Simulation summary

amorphous In-Ga-Zn oxide (In:Ga:Zn = 3:1:1), O atom (neighbours In at 2.08 Å (which has 6 O), In at 2.17 Å (5 O), In at 2.18 Å (4 O); 2.82 Å from the defect) at an O vacancy (charge 0; the missing O was bonded to 3 In; nearest metals In at 1.9 Å, In at 1.9 Å, In at 2.0 Å, Ga at 3.5 Å and In at 3.8 Å) by r²SCAN ΔSCF (remark: not checked against measurements; a learned potential made the glass) => core-level O 1s binding-energy shift (relative to its element's mean in the defect-free film) -0.55 eV
Si (silicon), Ta interstitial, net magnetization 2 μB (q = +1), 1 μB (q = 0) by DD-r²SCAN + one-dimensional multiphonon theory with HSE06 coupling (remark: the spin is unsure; from an extrapolated curve; other routes probably dominate; such values missed their lab check badly, and real capture can be far faster) => direct multiphonon capture cross-section at 300 K (electron capture at charge +1) 1.3e-20 cm², direct multiphonon capture cross-section at 300 K (hole capture at charge 0) 2.3e-23 cm²
gaseous CBrI3, name: bromotriiodomethane by binary-encounter-Bethe (BEB) theory on Hartree-Fock orbitals with an ωB97M-V threshold (remark: not checked against measurements) => electron-impact ionization rate coefficient (Maxwellian electrons, kT = 2 eV) 9.9e-16 m³/s, electron-impact ionization rate coefficient (Maxwellian electrons, kT = 3 eV) 7.2e-15 m³/s, electron-impact ionization rate coefficient (Maxwellian electrons, kT = 5 eV) 4.1e-14 m³/s, electron-impact ionization rate coefficient (Maxwellian electrons, kT = 10 eV) 1.8e-13 m³/s
Na + Bi system (two neutral atoms in free space), spin-polarized (unrestricted), lowest state found by scalar-relativistic r²SCAN => expectation value of S² (1.2 Å apart) 0.00, expectation value of S² (1.3 Å apart) 0.00, expectation value of S² (1.4 Å apart) 0.00, expectation value of S² (1.5 Å apart) 0.00, expectation value of S² (1.6 Å apart) 2.01, expectation value of S² (1.8 Å apart) 2.01
gas-phase dissociation Hdmpd → CH3CCHC(CH2)CH3 + CH3, parent molecule: 2,4-dimethyl-1,3-pentadiene by PBE0-D3(BJ)//ωB97X-D3(BJ) (remark: not checked against measurements) => bond dissociation energy at 0 K 3.95 eV
gas-phase dissociative ionization e⁻ + Ta(NtBu)(OH) → Ta(NtBu) + OH⁺ + 2 e⁻ by r²SCAN-D4//ωB97X-D3(BJ) (remark: not checked against measurements) => thermochemical threshold energy at 0 K 18.26 eV
GaN (gallium nitride), H interstitial neighboring the H interstitial, charge 0, C3v symmetry, local vibrational mode: the highest of 3, mainly a stretch of H-H by DFT (r2SCAN) => harmonic wavenumber 4430 cm-1, harmonic wavenumber (D in place of H at both of the defect's H) 3134 cm-1
two-dimensional NbOCl<sub>2</sub> monolayer with the NbOI<sub>2</sub>-type lattice, at +4% strain along the metal-oxygen chain axis with the other axis held, in a form with the cell's two metals shifted opposite ways, on the polar form's lattice by r²SCAN+rVV10 (remark: not checked against measurements) => energy relative to the polar form 25.86 meV per 8-atom cell
aqueous-phase Si–O bond scission in the SiO<sub>2</sub> cluster model Si(OH)<sub>3</sub>-OSiH<sub>3</sub> by HO<sub>2</sub>⁻ without O–O cleavage in the anion, associative attack at 1 molar etchant, with 3 more water molecules included explicitly by PBE0-D3(BJ)/SMD//B3LYP-D4 (remark: this method missed its lab check) => Gibbs energy of the reactant complex relative to the separated reactants (25 °C) -22.9 kJ/mol, Gibbs energy of the first transition state relative to the separated reactants (Si-O forms, 25 °C) 22.7 kJ/mol, Gibbs energy of the intermediate relative to the separated reactants (adduct, 25 °C) 8.4 kJ/mol, Gibbs energy of the second transition state relative to the separated reactants (Si-O breaks, 25 °C) 46.6 kJ/mol, Gibbs energy of the product complex relative to the separated reactants (25 °C) -0.1 kJ/mol
the reaction TaCp(CO)4* → Ta(cyclo[CCHCHCHCH])(CO)4* + H* on Si-terminated TaSi2(10-12) by optB88-vdW//rev-vdW-DF2 (remark: this method puts whole depositions too far uphill; the surface itself rearranges) => reaction energy (each species adsorbed separately) -0.46 eV
Al on N's site in free-standing monolayer h-BN by rev-vdW-DF2 (remark: the same atoms are lower as another defect; the conduction band edge is a weakly bound state; such values missed their lab check) => transition level below conduction band (+1/0) 3.64 eV, transition level below conduction band (0/-1) 0.69 eV
RuOCl⁺ + Cl + 2e⁻ channel in electron ionization of gaseous RuOCl<sub>2</sub> by r²SCAN-D4//ωB97X-D3(BJ) (remark: not checked against measurements; a ground state's spin is unsure) => thermochemical threshold energy at 0 K 12.97 eV
Zn-Zr co-doped wurtzite AlN with 12.5% Zn and 12.5% Zr on the cation sites, σ = 0, monodomain, single SQS configuration, Al<sub>36</sub>Zn<sub>6</sub>Zr<sub>6</sub>N<sub>48</sub> by hybrid DFT (HSE06) (remark: not checked against measurements) => piezoelectric constant e33 2.16 C/m², piezoelectric constant e31 -0.74 C/m², piezoelectric constant e15 -0.29 C/m², piezoelectric constant e31,f of a clamped film -1.70 C/m²
monoclinic HfO2 (space group P21/c), W on Hf's site next to a vacancy of O, in its lowest form at each charge by hybrid DFT (HSE06) (remark: the supercell may bias an open shell's anisotropy; not checked against measurements) => slope of the formation energy with tensile biaxial strain in the (001) plane (charge +1, Fermi level at the valence band top) 134 meV/%, slope of the formation energy with tensile strain under uniaxial stress along [100] (charge +1, Fermi level at the valence band top) 60 meV/%
β-RhBi<sub>2</sub>, structure optimized with r2SCAN, axes chosen so that c > b > a by r²SCAN+SOC + Boltzmann transport with a constant mean free path (remark: the same calculation in r2SCAN missed its lab check; without dispersion, so weakly bound layers or chains may lie too far apart) => apparent carrier density from the size of the mean Hall coefficient at 295 K 0.142 ×10²² cm⁻³, Hall mobility at 295 K per nm of mean free path 4.45 cm²/(V s)
single silver adatom at the B-type step edge, with its triangular microfacet, on cobalt (0001) by RPBE (remark: the same calculation in r2SCAN+rVV10 missed its lab check on barriers) => hopping barrier on the upper terrace 0.034 eV, hopping barrier along the step's foot 0.235 eV, barrier for descending the step by a hop, from its upper edge 0.389 eV, Ehrlich-Schwoebel barrier by a hop (descent saddle less terrace saddle) 0.351 eV, barrier for descending the step by exchange, from its upper edge 0.726 eV, Ehrlich-Schwoebel barrier by exchange (descent saddle less terrace saddle) 0.688 eV